1. BeZnSi2As4 [#82]: a thermal average over PBEsol's bands (fitted to HSE06's, with spin-orbit coupling) n-type conductivity effective mass 0.35 m₀
2. K2AsS3 [#12]: a thermal average over PBEsol's bands (fitted to HSE06's) n-type conductivity effective mass 1.17 m₀